compound; system; method; remark; unpaired-spin count for q = +5; unpaired-spin count for q = +3; unpaired-spin count for q = +2; unpaired-spin count for q = 0; unpaired-spin count for q = -1; N local moment for q = +2 (PAW sphere) [μB]
rhombohedral TiBaO₃; N in an interstitial position (Nᵢ); DFT-r2SCAN; "the spin is unsure; a lower state may be missing"; 0.0; 0.0; 1; 1; 0.0; 0.46